Computed values

## MoCp2Cl2 adsorbed on Mo(110) precovered with 14.3 Zn per nm², A = 1.75 nm²
r²SCAN+rVV10//rev-vdW-DF2 results
remark: the same calculation in rev-vdW-DF2 missed its lab check on clean surfaces
chemisorption or physisorption energy (negative if bound): -1.51 eV

## adsorbed I atom on CO-precovered Ru(0001), CO precoverage 9.8 × 10¹⁴ cm⁻², A = 1.02 nm²
optB88-vdW//rev-vdW-DF2 results
remark: the same calculation in rev-vdW-DF2 missed its lab check on clean surfaces
chemisorption or physisorption energy (negative if bound): -2.86 eV
E_ads − E_ads(clean surface), positive if weaker: 0.75 eV